DFT results

DFT (r2SCAN) run on F at the symmetric [11̄00] tilt grain boundary with (112̄2) boundary plane in hcp Ru, 1 solute atom per 0.95 nm² (remark: not checked against measurements; the host has moments that may be an artifact) finished: energy change on moving the solute from a substitutional site in bulk Ru to its most stable site on either fracture surface = -5.60 eV